Simulation summary

When monoclinic ordered Mg₀.₆Zn₀.₄S₀.₆Se₀.₄ [Cm, No. 8] is calculated with r²SCAN+D4, the energy of mixing from Zn5S3Se2 and Mg5S3Se2 in the Cm structure is 21.43 meV/atom.